Calculated properties

Q: What does DFT-r2SCAN give for TaY2SbO8 in No. 8 (remark: doubtful: it includes the strain energy of another functional's geometry)?
A: The formation energy is -3.0 eV/atom.